Relaxed structures from a DFT study of interstitial H near the interface of Si3N4 on Si(111)

They can include metastable forms and reference structures, such as a clean host or a free molecule. Learned potentials proposed many of the starting structures, and made any amorphous part.

A periodic cell (H26N83Si172, charge +1), relaxed in HSE06:
281
Lattice="11.5491 0 0 0 13.3358 0 -0.9832 0.6514 26.3475" pbc="T T T"
Si 7.438 6.502 0.431
Si 11.156 6.679 0.369
Si 11.256 9.104 0.426
Si 1.616 3.404 0.491
Si 3.622 6.918 0.56
Si 1.829 10.223 0.557
Si 11.24 0.333 0.724
Si 5.29 3.603 0.695
Si 5.679 10.218 0.716
Si 3.503 0.205 0.775
Si 9.257 10.289 0.848
Si 9.362 3.409 0.994
Si 7.509 0.202 1.151
Si 1.645 5.712 1.185
Si 7.469 8.851 1.385
Si 3.67 9.095 1.442
Si 5.454 5.764 1.52
Si 1.58 12.407 1.483
Si 3.491 2.404 1.573
Si 7.276 2.498 1.613
Si 9.344 5.709 1.571
Si 5.479 12.421 1.551
Si 11.336 2.43 1.719
Si 9.462 12.437 1.798
H 11.306 9.048 2.508
Si 1.663 5.707 3.672
Si 7.443 9.004 3.794
Si 3.626 9.076 3.811
Si 3.558 2.41 3.917
Si 7.386 2.44 3.949
Si 9.362 5.729 3.92
Si 5.515 5.765 3.884
Si 1.639 12.409 3.863
Si 5.486 12.429 3.891
Si 11.307 2.396 4.027
Si 11.309 9.054 4.032
Si 9.418 12.407 4.083
Si 3.567 4.641 4.635
Si 1.724 7.9 4.596
Si 3.574 11.288 4.619
Si 7.417 11.264 4.609
Si 1.673 1.273 4.746
Si 5.484 1.306 4.716
Si 9.328 1.323 4.75
Si 7.421 4.647 4.712
Si 11.317 4.642 4.66
Si 9.344 7.94 4.691
Si 5.515 7.971 4.671
Si 11.333 11.296 4.77
Si -0.257 4.619 7.027
Si 3.588 4.615 7.024
Si 1.703 7.915 6.979
Si 9.36 7.944 7.042
Si 5.51 7.97 7.03
Si 3.591 11.289 6.964
Si 7.41 11.29 6.984
Si 1.679 1.284 7.094
Si 5.511 1.301 7.065
Si 9.335 1.295 7.101
Si 7.443 4.632 7.059
Si -0.234 11.307 7.094
Si 1.694 10.159 7.74
Si 9.345 10.19 7.733
Si -0.239 6.832 7.779
Si 3.612 6.815 7.826
Si 7.416 6.847 7.819
Si 5.495 10.197 7.807
Si 3.608 13.483 7.806
Si -0.264 0.212 7.876
Si 1.655 3.523 7.855
Si 5.53 3.524 7.864
Si 9.356 3.51 7.87
Si 7.403 13.501 7.872
Si -0.234 6.82 10.123
Si 1.69 10.186 10.06
Si 9.345 10.187 10.053
Si 3.628 13.471 10.139
Si 1.645 3.525 10.233
Si 9.343 3.483 10.248
Si 3.629 6.788 10.19
Si 7.405 6.834 10.161
Si 5.493 10.195 10.171
Si -0.257 13.569 10.239
Si 5.567 3.517 10.252
Si 7.397 13.489 10.265
Si -0.256 9.082 10.721
Si 3.609 2.366 10.838
Si 3.558 9.029 10.847
Si 7.439 9.071 10.85
Si 9.349 5.743 10.877
Si 1.691 12.403 10.887
Si 9.369 12.376 10.892
Si 1.682 5.758 11.021
Si -0.281 2.456 11.136
Si 5.545 5.724 11.127
Si 5.468 12.368 11.118
Si 7.442 2.352 11.166
Si -0.282 9.082 13.008
Si 3.606 2.359 13.136
Si 9.35 5.805 13.194
Si 3.473 9.046 13.158
Si 7.393 9.086 13.166
Si 9.378 12.348 13.212
Si 1.668 12.457 13.222
Si 1.773 5.805 13.408
Si 7.467 2.305 13.64
Si -0.298 2.579 13.568
Si 5.593 5.736 13.565
Si 5.395 12.323 13.554
Si 9.359 8.045 13.878
Si -0.203 11.255 13.89
Si 1.667 1.371 14.035
Si 5.431 8.092 14.007
Si 7.444 11.254 14.02
Si 3.643 4.483 14.097
Si 1.523 8.062 14.076
Si -0.259 5.035 14.205
Si 3.384 11.123 14.176
Si 9.533 1.067 14.298
Si 5.317 1.218 14.341
Si 7.632 4.649 14.337
H 7.625 11.058 15.491
N 9.672 8.217 15.596
N 5.383 8.7 15.628
N 0.144 11.221 15.627
N 1.962 1.448 15.74
N 3.538 3.875 15.697
H 7.116 2.115 15.798
N -0.551 5.869 15.817
N 1.03 8.43 15.795
N 2.998 10.453 15.817
N 9.838 13.577 15.856
N 8.092 4.789 16.029
H 9.372 9.114 15.963
N 4.787 1.234 16.072
H 6.139 8.363 16.217
Si 3.348 2.238 16.311
Si -0.429 7.611 16.306
Si 1.324 10.105 16.316
H 1.537 0.778 16.383
Si 9.712 5.004 16.634
Si 4.298 9.571 16.629
H -0.292 3.185 16.664
Si -0.589 12.395 16.658
N 7.177 2.222 16.808
N 10.284 3.388 16.85
Si 8.759 13.361 17.196
Si 7.116 3.919 17.255
Si 4.04 4.381 17.283
N 7.04 13.003 17.28
Si 5.948 1.144 17.378
N 5.644 4.587 17.514
H 3.238 7.623 17.516
H 8.178 7.894 17.532
H 3.525 12.417 17.577
H 2.019 5.44 17.667
N 5.219 10.563 17.688
N 9.666 11.905 17.665
N 0.647 13.052 17.727
N 3.662 8.503 17.796
N 3.266 2.866 17.895
N 2.957 5.525 18.038
N 10.841 8.153 18.041
N 0.993 10.4 18.02
Si 6.612 11.497 18.044
N 9.561 5.813 18.149
H 0.309 0.549 18.201
Si 9.652 2.704 18.276
N 9.393 1.031 18.434
Si 9.271 7.439 18.381
N 7.852 10.358 18.537
N 3.224 12.152 18.508
N 8.184 3.6 18.634
Si 1.557 11.937 18.699
H 10.051 5.377 18.921
N 5.141 1.422 19.022
Si 0.089 9.333 19.027
H 0.152 3.512 19.14
Si 9.243 11.213 19.134
Si 4.453 11.149 19.179
Si 4.441 8.379 19.3
N -0.584 2.878 19.418
N 6.133 8.116 19.381
H 7.34 1.069 19.548
Si 3.774 2.546 19.453
N 5.891 12.05 19.496
Si 3.095 5.57 19.744
Si 7.354 9.249 19.683
Si 8.702 0.66 19.942
H 1.64 1.764 19.927
N 8.478 7.773 19.987
N 10.344 10.149 20
Si 7.795 4.161 20.164
N 3.716 7.122 20.154
Si 5.593 13.572 20.173
N 4.073 4.152 20.272
N 6.619 5.405 20.294
N 1.184 8.994 20.347
N 4.123 9.808 20.27
N 8.61 12.319 20.327
N 1.516 11.968 20.436
N 2.454 1.966 20.501
N 1.539 6.1 20.528
Si 6.837 7.006 20.464
Si 2.208 7.681 20.823
H 9.093 7.861 20.799
N 9.29 4.502 20.922
Si 10.385 3.145 20.984
N 9.187 1.806 21.155
N 6.777 3.221 21.222
Si 5.515 4.401 21.217
N 7.226 9.93 21.227
Si 1.371 10.486 21.34
N 4.383 12.956 21.277
N 6.595 0.63 21.571
Si 2.775 12.513 21.616
Si 7.743 11.555 21.716
N 0.331 3.905 21.779
Si 10.207 10.101 21.762
Si 0.662 5.563 21.879
Si 7.624 1.953 21.966
Si 3.764 9.643 22.03
N 6.536 7.35 22.139
Si 2.09 1.954 22.211
N 2.734 10.93 22.331
N 2.714 8.257 22.378
Si 9.435 5.024 22.506
N 10.705 6.212 22.471
Si 6.594 8.969 22.537
N 0.143 10.444 22.487
N 9.131 11.165 22.621
Si 5.502 13.135 22.578
N 9.622 8.7 22.76
N 2.437 13.67 22.779
N 5.194 4.978 22.862
N 6.538 11.88 23.015
H 2.566 5.449 23.145
N 5.077 9.546 23.064
N 0.62 1.927 23.195
N 3.347 2.69 23.253
N 8.053 5.484 23.295
N 1.655 5.878 23.284
N 9.963 3.626 23.415
Si 6.462 6.101 23.371
Si 0.109 3.529 23.487
Si 10.488 7.453 23.614
N 7.824 1.905 23.664
Si 1.971 7.529 23.769
Si 8.88 9.9 23.758
Si 3.315 1.079 24.032
Si 4.408 3.851 23.999
N 4.981 13.908 24.018
N 0.415 8.214 24.134
N 7.282 9.514 24.087
Si 0.265 9.944 24.109
Si 5.94 10.648 24.073
Si 6.372 1.535 24.561
Si 9.135 2.669 24.584
H 2.034 11.302 24.814
Si 0.609 1.726 24.902
N 5.611 2.988 24.88
N 10.193 10.241 24.926
Si 8.353 5.672 24.972
H 3.885 7.994 24.951
H 10.165 11.262 24.994
N 6.748 6.445 25.135
N 9.696 6.823 25.07
N 0.644 3.499 25.163
H 6.292 3.662 25.224
N 2.957 7.643 25.164
N 1.191 10.873 25.171
H 4.959 12.252 25.218
N 10.368 1.474 25.348
H 3.401 5.581 25.314
N 2.177 1 25.388
N 3.891 4.698 25.386
N 5.054 11.248 25.378
N 8.541 4.029 25.594
H 7.671 13.336 25.609
H 8.005 11.372 25.775
N 7.091 0.787 25.868

A periodic cell (H26N83Si172, net moment 1 μB), relaxed in HSE06:
281
Lattice="11.5491 0 0 0 13.3358 0 -0.9832 0.6514 26.3475" pbc="T T T"
Si 1.635 3.398 0.404
Si 11.142 6.713 0.39
Si 7.449 6.503 0.451
Si 3.672 6.957 0.463
Si 1.785 10.19 0.647
Si 11.236 0.333 0.731
Si 5.293 3.607 0.693
Si 1.681 5.721 0.738
Si 5.696 10.216 0.717
Si 3.489 0.202 0.766
Si 9.33 10.247 0.937
Si 9.364 3.395 0.985
Si 7.497 0.196 1.151
Si 11.325 9.003 1.268
Si 7.483 8.857 1.393
Si 3.685 9.101 1.445
Si 5.446 5.768 1.517
Si 1.578 12.404 1.493
Si 5.469 12.419 1.549
Si 3.487 2.412 1.558
Si 7.278 2.491 1.603
Si 9.365 5.671 1.583
Si 11.358 2.449 1.701
Si 9.444 12.439 1.807
H 1.695 5.644 2.385
Si 11.33 9.017 3.729
Si 7.456 8.988 3.797
Si 3.644 9.053 3.816
Si 3.555 2.402 3.914
Si 7.395 2.431 3.943
Si 9.366 5.724 3.933
Si 5.512 5.758 3.893
Si 1.636 12.403 3.866
Si 5.489 12.419 3.892
Si 11.322 2.395 4.02
Si 9.432 12.402 4.088
Si 1.681 5.698 4.162
Si 1.697 7.974 4.641
Si 9.404 7.957 4.633
Si 3.576 11.274 4.613
Si 7.426 11.256 4.603
Si 5.488 1.301 4.71
Si 7.424 4.637 4.716
Si 5.532 7.962 4.686
Si 11.338 11.216 4.692
Si 1.676 1.263 4.753
Si 9.341 1.319 4.75
Si 3.632 4.592 4.756
Si 11.266 4.604 4.773
Si 1.698 7.949 7.006
Si 9.384 7.944 6.998
Si 5.519 7.959 7.04
Si -0.229 11.278 7.035
Si 3.595 11.281 6.962
Si 7.415 11.28 6.979
Si 1.682 1.277 7.1
Si 5.519 1.297 7.066
Si 9.341 1.291 7.104
Si 3.628 4.583 7.11
Si 7.447 4.621 7.069
Si 11.262 4.592 7.108
Si 9.356 10.18 7.718
Si -0.235 6.832 7.784
Si 3.612 6.814 7.827
Si 7.44 6.846 7.803
Si 1.694 10.177 7.768
Si 5.5 10.19 7.806
Si -0.261 13.52 7.85
Si 3.616 13.476 7.804
Si 1.658 3.509 7.879
Si 5.562 3.502 7.921
Si 9.335 3.488 7.924
Si 7.409 13.49 7.869
Si 9.352 10.182 10.04
Si -0.232 6.821 10.128
Si 1.691 10.199 10.08
Si 3.634 13.467 10.139
Si 3.631 6.788 10.191
Si 7.418 6.831 10.151
Si 5.497 10.19 10.169
Si -0.255 13.557 10.222
Si 1.648 3.516 10.251
Si 5.587 3.503 10.293
Si 9.331 3.47 10.287
Si 7.401 13.484 10.267
Si -0.253 9.082 10.727
Si 3.616 2.359 10.85
Si 3.56 9.028 10.849
Si 7.447 9.068 10.842
Si 9.354 5.739 10.887
Si 1.694 12.411 10.898
Si 9.374 12.368 10.888
Si 1.684 5.755 11.025
Si -0.28 2.443 11.14
Si 5.555 5.726 11.126
Si 5.473 12.363 11.119
Si 7.447 2.334 11.209
Si -0.282 9.085 13.012
Si 3.607 2.355 13.145
Si 9.35 5.808 13.203
Si 3.474 9.047 13.159
Si 7.396 9.086 13.159
Si 9.38 12.35 13.209
Si 1.669 12.464 13.228
Si 1.772 5.807 13.413
Si -0.298 2.575 13.572
Si 5.598 5.739 13.565
Si 5.396 12.323 13.554
Si 7.469 2.298 13.664
Si 9.36 8.049 13.883
Si -0.202 11.258 13.893
Si 1.666 1.373 14.047
Si 5.434 8.096 14.005
Si 7.446 11.254 14.017
Si 3.645 4.485 14.096
Si 1.523 8.065 14.08
Si -0.259 5.038 14.214
Si 3.383 11.125 14.175
Si 9.534 1.067 14.305
Si 5.317 1.215 14.35
Si 7.634 4.651 14.348
H 7.631 11.056 15.486
N 9.671 8.222 15.599
N 5.39 8.711 15.622
N 0.145 11.225 15.628
N 3.54 3.877 15.696
N 1.959 1.454 15.752
H 7.103 2.134 15.805
N -0.552 5.874 15.825
N 1.029 8.434 15.797
N 2.997 10.455 15.813
N 9.843 13.58 15.859
N 8.092 4.799 16.039
H 9.364 9.115 15.971
N 4.783 1.232 16.076
H 6.149 8.382 16.211
Si 3.349 2.242 16.315
Si -0.431 7.618 16.314
Si 1.325 10.108 16.319
H 1.533 0.788 16.398
Si 9.713 5.01 16.647
Si 4.301 9.577 16.624
H -0.294 3.189 16.678
Si -0.588 12.396 16.663
N 7.165 2.239 16.815
N 10.281 3.393 16.861
Si 8.761 13.363 17.198
Si 7.11 3.933 17.265
Si 4.035 4.39 17.284
N 7.042 13.011 17.271
Si 5.947 1.15 17.382
N 5.639 4.606 17.512
H 3.237 7.627 17.505
H 8.182 7.889 17.538
H 3.515 12.424 17.571
H 2.004 5.422 17.667
N 5.22 10.572 17.676
N 9.664 11.909 17.663
N 0.644 13.055 17.733
N 3.664 8.505 17.785
N 3.265 2.874 17.895
N 2.942 5.526 18.034
N 10.838 8.16 18.043
N 0.991 10.404 18.017
Si 6.613 11.504 18.037
H 0.295 0.544 18.213
N 9.566 5.818 18.161
Si 9.646 2.711 18.287
N 9.386 1.038 18.434
Si 9.273 7.444 18.396
N 7.849 10.36 18.527
N 3.219 12.155 18.502
N 8.178 3.611 18.642
Si 1.554 11.936 18.705
H 10.035 5.373 18.941
N 5.135 1.431 19.017
Si 0.083 9.344 19.031
Si 9.239 11.216 19.134
H 0.14 3.522 19.162
Si 4.452 11.156 19.17
Si 4.441 8.38 19.291
N -0.595 2.884 19.433
N 6.131 8.111 19.37
H 7.328 1.08 19.536
Si 3.77 2.553 19.453
N 5.886 12.063 19.481
Si 3.082 5.573 19.743
Si 7.345 9.252 19.674
Si 8.685 0.666 19.939
H 1.638 1.764 19.914
N 8.476 7.782 19.994
N 10.345 10.163 19.997
N 3.708 7.124 20.135
Si 7.794 4.172 20.174
Si 5.586 13.579 20.167
N 4.068 4.157 20.27
N 6.614 5.412 20.294
N 1.178 8.999 20.342
N 4.128 9.813 20.254
N 8.589 12.327 20.309
N 1.512 11.962 20.437
N 2.448 1.968 20.491
N 1.531 6.101 20.534
Si 6.833 7.013 20.47
Si 2.201 7.688 20.809
H 9.079 7.893 20.815
N 9.29 4.519 20.928
Si 10.372 3.149 21.002
N 9.168 1.812 21.151
N 6.773 3.234 21.228
Si 5.509 4.41 21.219
N 7.201 9.933 21.21
N 4.376 12.956 21.261
Si 1.365 10.481 21.362
N 6.576 0.648 21.563
Si 2.773 12.506 21.608
Si 7.738 11.546 21.705
N 0.342 3.907 21.781
Si 10.215 10.114 21.771
Si 0.674 5.569 21.908
Si 7.611 1.958 21.968
Si 3.772 9.65 22.015
N 6.529 7.352 22.142
Si 2.079 1.942 22.2
N 2.725 8.272 22.345
N 2.744 10.933 22.326
Si 9.432 5.032 22.518
N -0.835 6.197 22.52
Si 6.601 8.975 22.538
N 0.149 10.447 22.508
N 9.12 11.171 22.593
Si 5.492 13.137 22.566
N 9.615 8.704 22.726
N 2.44 13.666 22.766
N 5.187 4.979 22.865
N 6.531 11.888 22.998
H 2.622 5.503 23.094
N 5.077 9.552 23.057
N 0.586 1.877 23.153
N 3.327 2.686 23.252
N 8.051 5.495 23.306
N 1.702 5.898 23.278
N 9.949 3.597 23.385
Si 6.455 6.106 23.381
Si 0.095 3.483 23.459
Si 10.482 7.485 23.622
N 7.81 1.904 23.667
Si 1.986 7.56 23.743
Si 8.905 9.917 23.772
Si 3.305 1.071 24.025
Si 4.393 3.847 23.997
N 4.97 13.904 24.01
N 0.43 8.211 24.106
N 7.288 9.533 24.068
Si 5.948 10.654 24.063
Si 0.186 9.946 24.163
Si 6.359 1.525 24.561
Si 9.125 2.668 24.58
H 3.926 8.147 24.837
Si 0.586 1.675 24.867
N 5.597 2.979 24.877
N 10.167 10.15 24.895
Si 8.349 5.708 24.983
H 2.005 11.213 24.952
N 0.648 3.443 25.111
N 6.73 6.445 25.147
N 9.639 6.913 25.081
N 3.04 7.723 25.088
H 6.275 3.657 25.219
H 4.954 12.249 25.213
N 10.351 1.464 25.345
H 3.413 5.589 25.302
N 1.122 10.832 25.26
H 10.123 11.069 25.314
N 2.162 0.974 25.374
N 3.886 4.698 25.383
N 5.073 11.249 25.379
N 8.556 4.045 25.584
H 7.676 13.333 25.611
H 8.16 11.277 25.844
N 7.075 0.769 25.866

A periodic cell (H26N83Si172, charge -1), relaxed in HSE06:
281
Lattice="11.5491 0 0 0 13.3358 0 -0.9832 0.6514 26.3475" pbc="T T T"
Si 1.637 3.389 0.475
Si 7.445 6.489 0.463
Si 11.167 6.669 0.47
Si 3.636 6.915 0.541
Si 11.232 0.318 0.733
Si 5.283 3.601 0.71
Si 1.78 10.176 0.663
Si 5.694 10.2 0.72
Si 3.496 0.189 0.776
Si 9.336 10.228 0.938
Si 9.358 3.385 0.988
Si 1.68 5.675 1.113
Si 7.496 0.184 1.153
Si 11.327 8.984 1.299
Si 7.484 8.845 1.396
Si 5.45 5.762 1.537
Si 3.687 9.091 1.453
Si 1.579 12.395 1.496
Si 3.492 2.383 1.581
Si 7.271 2.48 1.605
Si 9.346 5.659 1.593
Si 5.472 12.402 1.55
Si 11.343 2.421 1.713
Si 9.44 12.419 1.805
H 0.041 6.66 2.943
Si 1.37 5.88 3.524
Si 11.338 9.034 3.734
Si 7.46 8.978 3.799
Si 3.662 9.081 3.819
Si 7.379 2.444 3.946
Si 3.546 2.457 3.93
Si 5.449 5.737 3.906
Si 9.333 5.705 3.931
Si 1.631 12.411 3.87
Si 5.489 12.437 3.893
Si 11.301 2.377 4.026
Si 9.421 12.404 4.088
Si 3.418 4.712 4.593
Si 9.415 7.947 4.613
Si 1.718 7.973 4.564
Si 3.581 11.294 4.607
Si 7.42 11.252 4.594
Si 1.679 1.273 4.737
Si 5.47 1.321 4.698
Si 9.318 1.315 4.742
Si 11.274 4.61 4.676
Si 7.383 4.651 4.704
Si 5.532 7.951 4.669
Si 11.327 11.229 4.691
Si 1.708 7.925 6.945
Si -0.26 4.602 7.031
Si 3.587 4.606 6.976
Si 7.431 4.621 7.05
Si 9.382 7.945 6.977
Si 5.514 7.959 7.023
Si -0.232 11.286 7.028
Si 3.592 11.285 6.953
Si 7.413 11.284 6.97
Si 1.677 1.286 7.085
Si 5.51 1.305 7.051
Si 9.336 1.294 7.092
Si 1.69 10.156 7.726
Si 9.354 10.18 7.707
Si 1.665 3.524 7.849
Si -0.229 6.83 7.751
Si 3.608 6.802 7.8
Si 7.437 6.846 7.786
Si 5.498 10.19 7.794
Si -0.263 13.526 7.842
Si 3.609 13.481 7.794
Si 5.516 3.527 7.861
Si 9.348 3.508 7.869
Si 7.402 13.498 7.858
Si 1.69 10.189 10.046
Si 9.351 10.183 10.03
Si -0.229 6.82 10.1
Si 7.417 6.832 10.135
Si 3.63 13.471 10.128
Si 1.647 3.522 10.225
Si 5.569 3.513 10.246
Si 9.339 3.48 10.244
Si 3.63 6.785 10.167
Si 5.494 10.191 10.158
Si -0.256 13.56 10.212
Si 7.398 13.488 10.254
Si -0.253 9.079 10.712
Si 3.611 2.364 10.838
Si 3.557 9.025 10.834
Si 7.445 9.068 10.834
Si 9.357 5.742 10.87
Si 1.692 12.403 10.88
Si 9.372 12.371 10.879
Si 1.685 5.757 11.011
Si -0.281 2.449 11.122
Si 5.552 5.726 11.109
Si 5.469 12.365 11.107
Si 7.441 2.349 11.168
Si -0.28 9.083 13.001
Si 3.608 2.359 13.135
Si 3.473 9.046 13.147
Si 9.354 5.807 13.19
Si 7.397 9.085 13.152
Si 9.381 12.348 13.201
Si 1.67 12.458 13.215
Si 1.772 5.806 13.401
Si 5.395 12.324 13.544
Si 7.47 2.304 13.64
Si -0.298 2.574 13.559
Si 5.599 5.737 13.553
Si 9.363 8.048 13.876
Si -0.201 11.256 13.888
Si 1.669 1.371 14.036
Si 5.433 8.095 13.998
Si 7.445 11.254 14.01
Si 3.645 4.486 14.092
Si 1.523 8.064 14.074
Si -0.258 5.037 14.208
Si 3.384 11.121 14.17
Si 9.535 1.064 14.298
Si 5.319 1.218 14.34
Si 7.638 4.651 14.341
H 7.626 11.058 15.48
N 9.673 8.22 15.595
N 5.385 8.706 15.619
N 0.145 11.223 15.627
N 1.963 1.455 15.743
N 3.542 3.882 15.696
H 7.114 2.13 15.803
N -0.55 5.872 15.823
N 1.03 8.432 15.794
N 2.998 10.454 15.813
N 9.843 13.58 15.859
N 8.1 4.791 16.035
H 9.367 9.113 15.965
N 4.788 1.237 16.071
H 6.145 8.374 16.207
Si 3.352 2.245 16.311
Si -0.429 7.616 16.311
Si 1.325 10.107 16.318
H 1.537 0.789 16.39
Si 9.719 5.006 16.648
Si 4.302 9.575 16.625
H -0.288 3.184 16.682
Si -0.587 12.394 16.662
N 7.172 2.233 16.814
N 10.291 3.393 16.876
Si 8.764 13.365 17.201
Si 7.118 3.927 17.264
Si 4.04 4.389 17.285
N 7.044 13.009 17.273
Si 5.949 1.149 17.379
N 5.646 4.6 17.51
H 3.241 7.626 17.512
H 8.189 7.892 17.539
H 3.516 12.417 17.573
H 2.014 5.428 17.672
N 5.221 10.57 17.679
N 9.667 11.909 17.667
N 0.647 13.052 17.732
N 3.668 8.505 17.79
N 3.269 2.874 17.893
N 2.951 5.528 18.04
N 10.843 8.158 18.042
N 0.993 10.4 18.018
Si 6.616 11.503 18.04
H 0.298 0.54 18.212
N 9.567 5.817 18.16
Si 9.655 2.711 18.302
N 9.391 1.037 18.439
Si 9.278 7.443 18.398
N 7.852 10.359 18.531
N 3.22 12.151 18.505
N 8.184 3.609 18.646
Si 1.555 11.932 18.709
H 10.017 5.365 18.947
N 5.136 1.43 19.016
Si 0.089 9.34 19.036
Si 9.244 11.214 19.14
H 0.143 3.518 19.186
Si 4.454 11.154 19.176
Si 4.444 8.381 19.299
N 6.134 8.11 19.374
H 7.33 1.076 19.536
Si 3.772 2.556 19.455
N -0.593 2.88 19.454
N 5.888 12.063 19.481
Si 7.349 9.25 19.678
Si 3.087 5.575 19.751
Si 8.687 0.664 19.945
H 1.643 1.756 19.923
N 8.48 7.78 19.995
N 10.348 10.156 20.003
N 3.712 7.126 20.146
Si 7.799 4.171 20.18
Si 5.585 13.579 20.169
N 4.075 4.16 20.273
N 6.617 5.412 20.296
N 1.186 8.998 20.348
N 4.13 9.812 20.261
N 8.592 12.325 20.314
N 1.511 11.961 20.441
N 2.452 1.978 20.496
N 1.537 6.103 20.539
Si 6.836 7.012 20.477
Si 2.207 7.687 20.827
H 9.082 7.889 20.817
N 9.293 4.521 20.934
Si 10.375 3.148 21.029
N 9.168 1.809 21.157
N 6.778 3.234 21.232
Si 5.515 4.412 21.228
N 7.203 9.931 21.212
N 4.376 12.952 21.261
Si 1.365 10.481 21.37
N 6.573 0.65 21.563
Si 2.772 12.509 21.615
Si 7.743 11.541 21.712
N 0.349 3.91 21.791
Si 10.218 10.097 21.783
Si 0.676 5.57 21.912
Si 7.612 1.956 21.975
Si 3.771 9.648 22.028
N 6.535 7.351 22.146
Si 2.083 1.958 22.21
N 2.745 10.934 22.33
N 2.728 8.267 22.367
Si 9.438 5.036 22.525
N -0.829 6.2 22.527
Si 6.605 8.974 22.544
N 0.152 10.436 22.516
N 9.124 11.161 22.595
Si 5.493 13.136 22.569
N 9.616 8.693 22.745
N 2.439 13.675 22.766
N 5.197 4.982 22.871
N 6.535 11.888 22.999
H 2.619 5.491 23.11
N 5.082 9.553 23.059
N 0.605 1.905 23.181
N 3.339 2.691 23.252
N 8.066 5.506 23.318
N 1.701 5.892 23.284
N 9.955 3.59 23.377
Si 6.469 6.107 23.395
Si 0.105 3.509 23.485
N 7.817 1.895 23.669
Si 10.486 7.473 23.654
Si 1.982 7.55 23.771
Si 8.909 9.913 23.783
Si 3.305 1.076 24.031
Si 4.403 3.849 24.007
N 4.97 13.905 24.008
N 0.432 8.207 24.12
N 7.29 9.533 24.071
Si 5.951 10.654 24.069
Si 0.189 9.94 24.177
Si 6.364 1.521 24.564
Si 9.133 2.664 24.584
Si 0.594 1.701 24.895
N 5.609 2.978 24.873
H 3.906 8.055 24.933
N 10.169 10.143 24.9
Si 8.366 5.706 25.004
H 2.017 11.19 24.974
N 0.639 3.475 25.147
N 6.742 6.447 25.15
N 9.683 6.88 25.12
N 2.991 7.675 25.148
H 6.285 3.65 25.229
H 4.963 12.249 25.226
N 10.358 1.466 25.347
H 3.397 5.572 25.32
N 1.122 10.826 25.272
N 2.169 0.989 25.382
N 3.891 4.692 25.393
H 10.126 11.046 25.352
N 5.072 11.247 25.38
N 8.559 4.035 25.584
H 7.676 13.322 25.614
H 8.156 11.263 25.845
N 7.073 0.758 25.866
